Relaxed structures from a DFT study of Mn substituting for Ni at the coincidence interface of NiAl(110) with Ru(0001)

They can include metastable forms and reference structures, such as a clean host or a free molecule. Learned potentials proposed many of the starting structures, and made any amorphous part.

A slab (Al56MnNi55Ru60, net moment 4.1 μB), relaxed in r2SCAN with the first 31 atoms held:
172
Lattice="0 8.0993 0 -11.4542 -4.0497 0 0 0 33.82" pbc="T T F"
Ru -9.828 -2.691 12.832
Ru -7.493 -1.33 12.831
Ru -9.79 0.003 12.825
Ru -7.493 1.337 12.831
Ru -2.93 1.274 12.824
Ru -9.828 2.698 12.832
Ru -0.677 2.729 12.812
Ru -5.188 2.769 12.822
Ru -7.566 4.053 12.847
Ru -5.188 5.337 12.822
Ru -0.677 5.376 12.812
Ru -2.93 6.832 12.824
Ru -5.289 0.003 12.898
Ru -0.582 0.003 12.871
Ru -2.924 4.053 12.949
Al -11.429 -2.158 15.034
Al -8.602 -2.04 15.035
Al -5.777 -1.868 15.041
Al -5.777 1.874 15.041
Al -8.602 2.047 15.035
Al -11.429 2.165 15.034
Al -2.874 2.255 15.046
Al -2.874 5.851 15.046
Ni -7.287 0.003 15.085
Ni -4.118 0.003 15.106
Ni -1.669 0.003 15.1
Ni -9.928 4.053 15.083
Ni -4.55 4.053 15.07
Ni -1.196 4.053 15.053
Ni -7.091 4.053 15.24
Ni -10.062 0.003 15.262
Mn -8.972 4.056 4.46
Ru -8.233 -2.665 6.497
Ru -5.956 -1.35 6.514
Ru -10.54 -1.345 6.502
Ru -8.247 0.005 6.515
Ru -3.673 0.005 6.511
Ru -10.54 1.351 6.502
Ru -5.958 1.357 6.516
Ru -1.381 1.356 6.514
Ru -8.232 2.671 6.496
Ru -3.674 2.701 6.51
Ru -10.576 4.055 6.484
Ru -5.963 4.056 6.507
Ru -1.38 4.055 6.506
Ru -3.674 5.405 6.51
Ru -1.381 6.75 6.514
Ru -9.796 -2.692 8.59
Ru -7.5 -1.34 8.611
Ru -9.792 0.004 8.571
Ru -5.212 0.004 8.574
Ru -0.64 0.003 8.606
Ru -7.5 1.347 8.611
Ru -2.923 1.356 8.582
Ru -9.796 2.699 8.589
Ru -5.212 2.707 8.587
Ru -0.632 2.701 8.578
Ru -7.503 4.053 8.58
Ru -2.926 4.053 8.583
Ru -5.212 5.401 8.589
Ru -0.632 5.406 8.577
Ru -2.923 6.751 8.579
Ru -8.268 -2.701 10.729
Ru -10.56 -1.336 10.737
Ru -5.963 -1.35 10.732
Ru -8.265 0.003 10.734
Ru -3.707 0.003 10.7
Ru -10.561 1.342 10.737
Ru -1.39 1.348 10.745
Ru -5.962 1.355 10.731
Ru -8.268 2.707 10.73
Ru -3.672 2.702 10.742
Ru -10.546 4.053 10.695
Ru -5.993 4.053 10.737
Ru -1.401 4.053 10.678
Ru -3.671 5.403 10.741
Ru -1.39 6.757 10.746
Ni -10.042 -2.046 17.095
Ni -7.159 -2.003 17.095
Al -8.599 0.002 17.137
Al -5.714 0.003 17.077
Al -0.041 0.002 17.059
Ni -7.159 2.007 17.095
Ni -4.301 2.037 17.064
Ni -1.451 2.037 17.062
Ni -10.041 2.051 17.095
Al -8.59 4.053 17.118
Al -2.874 4.052 17.073
Ni -4.3 6.067 17.064
Ni -1.451 6.067 17.063
Al -2.882 0.002 17.162
Al -5.722 4.052 17.168
Al -0.026 4.052 17.157
Al -8.6 -2.023 19.127
Al -5.727 -2.019 19.128
Ni -10.036 0.002 19.14
Ni -7.151 0.002 19.121
Ni -4.311 0.002 19.148
Ni -1.445 0.002 19.134
Al -8.6 2.027 19.128
Al -5.728 2.023 19.129
Al -2.877 2.027 19.123
Al -0.021 2.023 19.122
Ni -10.046 4.052 19.102
Ni -7.165 4.052 19.139
Ni -4.289 4.051 19.132
Ni -1.462 4.052 19.13
Al -2.877 6.077 19.123
Al -0.021 6.081 19.122
Ni -10.035 -2.021 21.146
Ni -10.036 2.023 21.147
Al -8.606 4.051 21.142
Al -0.018 4.051 21.148
Ni -7.164 -2.024 21.152
Al -8.591 0.001 21.155
Al -5.731 0.001 21.175
Al -2.883 0.001 21.172
Al -0.015 0.001 21.154
Ni -7.164 2.027 21.153
Ni -4.304 2.031 21.166
Ni -1.449 2.021 21.154
Al -5.735 4.051 21.153
Al -2.873 4.051 21.158
Ni -4.304 6.071 21.167
Ni -1.448 6.08 21.154
Al -8.601 -2.021 23.16
Al -5.738 -2.023 23.181
Ni -10.042 0 23.179
Ni -7.15 0 23.212
Ni -1.461 0.001 23.21
Al -8.601 2.022 23.16
Al -5.738 2.024 23.181
Al -2.874 2.023 23.183
Al -0.012 2.022 23.162
Ni -10.025 4.05 23.175
Ni -7.171 4.05 23.177
Ni -4.305 4.05 23.187
Ni -1.444 4.05 23.181
Al -2.874 6.077 23.183
Al -0.012 6.079 23.162
Ni -4.307 0 23.256
Ni -10.033 -2.024 25.175
Ni -7.181 -2.007 25.172
Al -8.621 0 25.181
Ni -10.033 2.024 25.177
Ni -7.181 2.008 25.172
Ni -4.307 2.047 25.186
Ni -1.432 2.007 25.174
Al -2.861 4.049 25.209
Al -0.017 4.05 25.191
Al -11.445 4.05 25.181
Al -8.596 4.05 25.189
Al -5.752 4.05 25.205
Ni -4.307 6.053 25.187
Ni -1.431 6.093 25.172
Al -5.703 0 25.316
Al -2.91 0 25.314
Ni -10.045 0 27.11
Ni -7.271 0 27.105
Ni -1.342 -0.001 27.104
Ni -10.021 4.05 27.108
Ni -7.219 4.05 27.114
Ni -4.309 4.049 27.136
Ni -1.392 4.049 27.115
Al -5.782 -2.039 27.25
Al -5.781 2.039 27.248
Al -2.832 2.039 27.25
Al -2.832 6.06 27.248
Al -11.449 -2.025 27.319
Al -8.618 -2.026 27.319
Al -11.449 2.024 27.318
Al -8.618 2.026 27.318

A slab (Al56MnNi55Ru60, net moment 4.3 μB), relaxed in r2SCAN with the first 31 atoms held:
172
Lattice="0 8.0993 0 -11.4542 -4.0497 0 0 0 33.82" pbc="T T F"
Ru -9.828 -2.691 12.832
Ru -7.493 -1.33 12.831
Ru -9.79 0.003 12.825
Ru -7.493 1.337 12.831
Ru -2.93 1.274 12.824
Ru -9.828 2.698 12.832
Ru -0.677 2.729 12.812
Ru -5.188 2.769 12.822
Ru -7.566 4.053 12.847
Ru -5.188 5.337 12.822
Ru -0.677 5.376 12.812
Ru -2.93 6.832 12.824
Ru -5.289 0.003 12.898
Ru -0.582 0.003 12.871
Ru -2.924 4.053 12.949
Al -11.429 -2.158 15.034
Al -8.602 -2.04 15.035
Al -5.777 -1.868 15.041
Al -5.777 1.874 15.041
Al -8.602 2.047 15.035
Al -11.429 2.165 15.034
Al -2.874 2.255 15.046
Al -2.874 5.851 15.046
Ni -7.287 0.003 15.085
Ni -4.118 0.003 15.106
Ni -1.669 0.003 15.1
Ni -9.928 4.053 15.083
Ni -4.55 4.053 15.07
Ni -1.196 4.053 15.053
Ni -7.091 4.053 15.24
Ni -10.062 0.003 15.262
Mn -2.094 0.004 4.46
Ru -8.253 -2.702 6.508
Ru -5.96 -1.352 6.513
Ru -10.539 -1.344 6.512
Ru -8.243 0.005 6.506
Ru -3.706 0.007 6.498
Ru -10.54 1.35 6.513
Ru -5.961 1.357 6.513
Ru -1.364 1.385 6.499
Ru -8.254 2.708 6.507
Ru -3.669 2.697 6.507
Ru -10.538 4.055 6.492
Ru -5.957 4.055 6.516
Ru -1.384 4.054 6.517
Ru -3.669 5.409 6.508
Ru -1.364 6.72 6.5
Ru -9.793 -2.692 8.58
Ru -7.506 -1.349 8.588
Ru -9.785 0.003 8.569
Ru -5.228 0.003 8.597
Ru -0.628 0.003 8.592
Ru -7.506 1.356 8.589
Ru -2.923 1.355 8.591
Ru -9.793 2.7 8.58
Ru -5.215 2.706 8.588
Ru -0.626 2.708 8.601
Ru -7.503 4.052 8.569
Ru -2.929 4.054 8.586
Ru -5.215 5.4 8.59
Ru -0.626 5.398 8.6
Ru -2.923 6.752 8.589
Ru -8.268 -2.701 10.732
Ru -5.968 -1.351 10.73
Ru -10.556 -1.338 10.743
Ru -8.263 0.003 10.733
Ru -3.708 0.003 10.695
Ru -10.557 1.343 10.742
Ru -1.388 1.345 10.74
Ru -5.967 1.357 10.728
Ru -8.268 2.707 10.732
Ru -3.673 2.703 10.74
Ru -10.544 4.053 10.696
Ru -5.993 4.053 10.74
Ru -1.407 4.053 10.686
Ru -3.673 5.403 10.739
Ru -1.388 6.76 10.74
Ni -10.042 -2.045 17.096
Ni -7.158 -2.002 17.095
Al -8.598 0.002 17.137
Al -5.714 0.003 17.077
Al -0.041 0.003 17.059
Ni -7.158 2.008 17.095
Ni -4.301 2.038 17.064
Ni -1.451 2.038 17.062
Ni -10.041 2.051 17.095
Al -8.591 4.053 17.118
Al -2.874 4.053 17.073
Ni -4.3 6.067 17.064
Ni -1.45 6.067 17.062
Al -2.882 0.003 17.161
Al -5.722 4.053 17.169
Al -0.026 4.053 17.157
Al -8.599 -2.022 19.128
Al -5.727 -2.018 19.128
Ni -10.036 0.003 19.139
Ni -7.15 0.003 19.121
Ni -4.31 0.003 19.148
Ni -1.445 0.003 19.133
Al -8.599 2.028 19.128
Al -5.727 2.024 19.129
Al -2.877 2.028 19.123
Al -0.021 2.024 19.122
Ni -10.047 4.053 19.102
Ni -7.165 4.053 19.139
Ni -4.289 4.052 19.133
Ni -1.462 4.053 19.13
Al -2.877 6.077 19.123
Al -0.021 6.082 19.122
Ni -10.035 -2.019 21.146
Ni -10.035 2.024 21.147
Al -8.606 4.052 21.142
Al -0.018 4.052 21.148
Ni -7.164 -2.022 21.152
Al -8.591 0.003 21.155
Al -5.731 0.003 21.175
Al -2.882 0.003 21.172
Al -0.015 0.003 21.154
Ni -7.164 2.028 21.153
Ni -4.304 2.032 21.166
Ni -1.448 2.023 21.154
Al -5.735 4.053 21.153
Al -2.872 4.052 21.158
Ni -4.304 6.073 21.167
Ni -1.448 6.082 21.154
Al -8.601 -2.019 23.16
Al -5.738 -2.021 23.181
Ni -10.041 0.003 23.179
Ni -7.15 0.003 23.211
Ni -1.461 0.003 23.209
Al -8.601 2.024 23.16
Al -5.738 2.026 23.181
Al -2.874 2.026 23.183
Al -0.011 2.024 23.162
Ni -10.025 4.052 23.175
Ni -7.171 4.052 23.177
Ni -4.305 4.052 23.187
Ni -1.444 4.052 23.181
Al -2.874 6.079 23.183
Al -0.011 6.081 23.162
Ni -4.307 0.003 23.256
Al -11.445 -4.047 25.18
Ni -10.033 -2.021 25.175
Ni -7.181 -2.005 25.171
Al -8.621 0.003 25.181
Ni -10.033 2.027 25.177
Ni -7.181 2.01 25.172
Ni -4.307 2.05 25.186
Ni -1.432 2.009 25.174
Al -8.595 4.053 25.189
Al -5.752 4.053 25.205
Al -2.861 4.052 25.209
Al -0.017 4.052 25.191
Ni -4.306 6.055 25.187
Ni -1.431 6.095 25.172
Al -5.703 0.003 25.316
Al -2.91 0.003 25.314
Ni -10.045 0.002 27.11
Ni -7.272 0.003 27.105
Ni -1.342 0.002 27.104
Ni -10.021 4.053 27.107
Ni -7.218 4.053 27.113
Ni -4.308 4.052 27.136
Ni -1.392 4.052 27.115
Al -5.782 -2.036 27.249
Al -5.781 2.041 27.248
Al -2.832 2.042 27.249
Al -2.832 6.062 27.248
Al -11.448 -2.022 27.319
Al -8.618 -2.023 27.319
Al -11.449 2.027 27.318
Al -8.618 2.028 27.318
